Calculated properties

dissociation of adsorbed CH$_{4}$ into adsorbed CH$_{3}$ and H on Ru(10$\bar{1}$1)
functional: harmonic transition-state theory on RPBE//rev-vdW-DF2
log10 of the reverse rate constant in s⁻¹ at 300 °C, per site at unit coverages: 5.0
log10 of the reaction probability per incident gas molecule at 300 °C: -8.5

SiH$_{3}$OC(CH$_{3}$)(CHC(CH$_{3}$)(O))(a) → acac(a) + SiH$_{3}$(a) on NiSi (111) with Ni/Si termination, acac: acetylacetonate
functional: harmonic transition-state theory on r2SCAN+rVV10//rev-vdW-DF2
remark: the same calculation in rev-vdW-DF2 missed its lab check on barriers
log10 of the reverse rate constant in s⁻¹ at 300 °C, per site at unit coverages: 1.3
log10 of the reaction probability per incident gas molecule at 300 °C: 0.0

reaction C2* → 2 C* on Mo(110) precovered with 10.7 O per nm², 1.12 nm² surface supercell
functional: harmonic transition-state theory on RPBE//rev-vdW-DF2
remark: the layer has a lower arrangement that the search missed; the layer rearranges into a higher form than its reference, and a lower one may exist
log10 of the reverse rate constant in s⁻¹ at 300 °C, per site at unit coverages: -7.0

OH* → H* + O* on Si-terminated NbSi$_{2}$(10$\bar{1}$2)
functional: harmonic transition-state theory on optB88-vdW//rev-vdW-DF2
remark: the same calculation in rev-vdW-DF2 missed its lab check on barriers; the surface itself rearranges
log10 of the reverse rate constant in s⁻¹ at 300 °C, per site at unit coverages: -0.7

formation of SiBr$_{2}$Cl* and an adsorbed bromine atom from SiBr$_{3}$Cl* on silicon-terminated C49-type TiSi$_{2}$(021) (Miller indices for a < c < b)
functional: harmonic transition-state theory on RPBE//rev-vdW-DF2
remark: DFT didn't follow the whole path
log10 of the reverse rate constant in s⁻¹ at 300 °C, per site at unit coverages: -2.1
log10 of the reaction probability per incident gas molecule at 300 °C: -14.5

hexagonal MoSi$_{2}$(10$\bar{1}$1) surface reaction NH$_{3}$(ad) + O(ad) → NH$_{2}$(ad) + OH(ad) (Si termination)
functional: harmonic transition-state theory on optB88-vdW//rev-vdW-DF2
remark: the same calculation in rev-vdW-DF2 missed its lab check on barriers
log10 of the reverse rate constant in s⁻¹ at 300 °C, per site at unit coverages: 9.3

step in which adsorbed NH$_{3}$ and adsorbed O react to give adsorbed NH$_{2}$ and adsorbed OH on Co(0001)
functional: harmonic transition-state theory on r2SCAN+rVV10//rev-vdW-DF2
remark: the same calculation in rev-vdW-DF2 missed its lab check on barriers
log10 of the reverse rate constant in s⁻¹ at 300 °C, per site at unit coverages: 6.8

*Al(N(CH$_{3}$)$_{2}$)2 + *CuCl → *Al(N(CH$_{3}$)$_{2}$)2Cl + *Cu over θ-CuAl$_{2}$(001) (Al-terminated)
functional: harmonic transition-state theory on optB88-vdW//rev-vdW-DF2
remark: the same calculation in rev-vdW-DF2 missed its lab check on barriers; the surface itself rearranges; the barrier may be too low, as DFT didn't follow the whole path
log10 of the reverse rate constant in s⁻¹ at 300 °C, per site at unit coverages: 5.2

the reaction CO2* → CO* + O* on Rh(211) precovered with 15.0 O per nm², 1.07 nm² cell
functional: harmonic transition-state theory on RPBE//rev-vdW-DF2
remark: an adsorbed state may be short-lived; the barrier may be too high, as the path starts above the reactants' lowest state; the layer rearranges into a higher form than its reference, and a lower one may exist; the search may have missed a lower arrangement of the layer
log10 of the reverse rate constant in s⁻¹ at 300 °C, per site at unit coverages: 7.5

Co(tmeda)Cl$_{2}$* + AlH$_{3}$* → Co(tmeda)Cl* + AlH$_{3}$Cl* on the Al/Co-terminated CoAl(110) surface, tmeda: tetramethylethylenediamine
functional: harmonic transition-state theory on RPBE//rev-vdW-DF2
remark: only an estimate, as no saddle converged; further bonds break past the saddle
log10 of the reverse rate constant in s⁻¹ at 300 °C, per site at unit coverages: 3.6